Calculated properties

PBEsol predicts that chlorine interstitial at a 71° mixed dislocation with Burgers vector b = 1/2⟨111⟩ in Mo (space group Im-3m) (Burgers vector b = 1/2⟨111⟩, ξ = ⟨111⟩, glide on (110), linear defect density of 1 per 8.1 Å) has a nearest-neighbor distance of Cl in the bulk of 2.15 angstrom and a Löwdin partial charge of Cl in bulk material of 0.50 e. PBEsol gives Cl interstitial at the 60° 1/2⟨110⟩ dislocation in Ir (space group Fm-3m) (Burgers vector b = 1/2⟨110⟩, ξ = ⟨110⟩, glide on (111), linear defect density of 1 per 8.1 Å) a nearest-neighbor distance of Cl in the bulk of 2.06 angstrom and a Löwdin partial charge of Cl in bulk material of 0.58 e.